phonons at Γ and the response to a field (r²SCAN+rVV10) run on AgAlTe2 [I-42d], temperature: 600, bands: hse06, carriers: electrons, doping: 19 finished: relative permittivity εr (static, AMSET input) = 9.4, effective polar phonon frequency in energy units = 29 meV
derived from displacements and Berry phases for the dielectric response (r²SCAN+U+rVV10) run on lithium tungsten oxide (Li7W5O16) [P1] finished: frequency of the softest polar mode = 45 cm-1